* P impurity at the Σ9 (114)[1-10] symmetric tilt grain boundary in body-centered cubic Mo, most stable site, one solute atom per 0.84 nm²: r²SCAN distance from the P solute to the nearest Mo atom 2.48 Å, Bader charge on the P solute atom -1.21 e, site volume of the P solute from Voronoi tessellation 13.9 Å3